Calculated properties

crystal  space group  case  method  remark  result
orthorhombic Ta₂Nb₃Ru  Cmmm  -  PBEsol  -  DOS within ~0.4 eV of EF 0.750 states/eV per atom
orthorhombic Li₁₂As₂BiP  Imm2  -  B1WC  doubtful: it includes the strain energy of another functional's geometry  alloy formation enthalpy from the P6̄m2 parent compounds Li₆AsBi and Li₆AsP 4.840 meV atom⁻¹
rhombohedral Sc₆ReO₁₂  R3̄  -  r2SCAN  -  largest local spin magnetic moment μ_spin 0.536 Bohr magnetons
tetragonal CrMn₂Co  P4/mmm  (110)-oriented surface, 8.1 Å film  PBEsol  doubtful  DOS within ~0.2 eV of EF 0.899 states/eV per atom; spin polarisation in the vicinity of the Fermi level -0.89 %; largest local spin magnetic moment μ_spin 2.831 Bohr magnetons
monoclinic Pt₄S₄Se₃Te  Pm  antimony at the sulfur position (site 3 of 4), 1 in 8  rVV10  -  DOS within ~0.4 eV of EF 0.288 states/eV per atom
rhombohedral Ti₆GaC  R3̄  (112̄0)-oriented surface, 7.7 Å film  HISS  -  DOS within ~0.2 eV of EF 0.665 states/eV per atom
orthorhombic MoSi₃C₄  Pmm2  neutral molybdenum monovacancy, 32-atom cell, from the pure elements  r2SCAN  -  E_f 2.29 eV
fluorite-type purple gold  -  manganese at the aluminum position, 1 in 16  LDA  doubtful: it includes the strain energy of another functional's geometry  substitutional energy 1.90 eV